Computed values

* incoming H atom adsorbed on Ir(111) with 5.8 N per nm² already on the surface, 1.03 nm² of surface per periodic cell: rev-vdW-DF2 shortest H-Ir distance (adsorbate H, surface Ir) 1.60 angstrom